r2SCAN+rVV10 gives CaCu2S2 [Pnnm] a density of 4.33 g/cm³, an energy above competing phases of 56 meV/atom and a cohesive energy of 4.40 eV/atom.

PBE gives Cs2SiP2 [Ibam] a density of 3.44 g/cm³, an energy above competing phases of -126 meV/atom and a cohesive energy of 3.10 eV/atom.

r2SCAN gives Ca5Pd9Tl2B2 [P-6m2] a density of 7.97 g/cm³, a cohesive energy of 4.16 eV/atom and a states at Fermi level of 0.341 per eV per atom.

r2SCAN gives TlMo3Se3 [P63/m] a density of 7.45 g/cm³ and a cohesive energy of 4.38 eV/atom.

r2SCAN+U predicts that CoFe3Sc2O9 [Cm] has a density of 4.63 g/cm³.

r2SCAN+rVV10 gives Cs2PbHgF6 [R-3] a density of 6.42 g/cm³, an energy above competing phases of 6 meV/atom and a cohesive energy of 3.56 eV/atom.

r2SCAN+rVV10 gives LuOBr [Pmmn] a density of 6.62 g/cm³, an energy above competing phases of 53 meV/atom and a cohesive energy of 6.07 eV/atom.

r2SCAN+D4 gives SiH2Se [I-4] a density of 2.35 g/cm³ and an energy above competing phases of 24 meV/atom.

r2SCAN+rVV10 gives AgYCdTe3 [R3m] a density of 5.91 g/cm³, an energy above competing phases of 30 meV/atom and a cohesive energy of 3.59 eV/atom.

r2SCAN gives Ni3Pb2As2 [R-3m] a density of 9.83 g/cm³, a cohesive energy of 3.68 eV/atom and a states at Fermi level of 0.62 per eV per atom.

r2SCAN+rVV10 predicts that Ba2IrO5 [P4/mmm] has a density of 6.80 g/cm³ and a cohesive energy of 5.32 eV/atom.

PBE gives lanthanum monobromide [Fm-3m] a density of 6.33 g/cm³, an energy above competing phases of 138 meV/atom, a cohesive energy of 4.03 eV/atom and a states at Fermi level of 0.83 per eV per atom.

r2SCAN predicts that Th3Mn2Fe5Co2 [C2/m] has a density of 9.96 g/cm³, an energy above competing phases of 93 meV/atom, a cohesive energy of 4.76 eV/atom and a states at Fermi level of 0.79 per eV per atom.

r2SCAN gives YNi4CuSi3 [Cmcm] a density of 6.40 g/cm³, an energy above competing phases of 50 meV/atom, a cohesive energy of 5.13 eV/atom and a states at Fermi level of 0.55 per eV per atom.

r2SCAN gives BaMg2MnS4 [I-42m] a density of 3.20 g/cm³, an energy above competing phases of 140 meV/atom and a cohesive energy of 4.17 eV/atom.

PBE gives Na2LiAlF6 [Fm-3m] a density of 2.88 g/cm³, an energy above competing phases of 37 meV/atom and a cohesive energy of 4.55 eV/atom.

r2SCAN predicts that CaFe4Au3O12 [Im-3] has a density of 8.12 g/cm³, an energy above competing phases of 36 meV/atom, a cohesive energy of 4.52 eV/atom and a states at Fermi level of 0.18 per eV per atom.

r2SCAN+U gives LiMn3O6 [C2/m] a density of 4.15 g/cm³ and an energy above competing phases of 48 meV/atom.

r2SCAN+U gives Li3AlMo2O6 [C2/m] a density of 4.95 g/cm³.

r2SCAN gives YMn4Au3 [P4/nmm] a density of 10.44 g/cm³, an energy above competing phases of 97 meV/atom, a cohesive energy of 3.81 eV/atom and a states at Fermi level of 0.50 per eV per atom.

Measurements on NH4Cl (solid, Pm-3m) find a density of 1.5279 g/cm³ (single crystal, 290 K) and a cohesive energy of 1779.4 kJ/mol, or 3.0737 eV per atom (enthalpy of atomisation at 298.15 K). r2SCAN+rVV10 gives ammonium chloride phase III a density of 1.62 g/cm³, an energy above competing phases of -92 meV/atom and a cohesive energy of 3.28 eV/atom.

r2SCAN gives Tl2Cu6Zn2Te9 [Immm] a density of 6.84 g/cm³, a cohesive energy of 2.85 eV/atom and a states at Fermi level of 0.313 per eV per atom.

r2SCAN predicts that Ba2Cd9Zn8 [R-3m] has a density of 7.38 g/cm³, an energy above competing phases of 106 meV/atom, a cohesive energy of 1.47 eV/atom and a states at Fermi level of 0.38 per eV per atom.

PBE predicts that Zn2NBr [Pnma] has a density of 4.98 g/cm³, an energy above competing phases of -30 meV/atom and a cohesive energy of 2.59 eV/atom.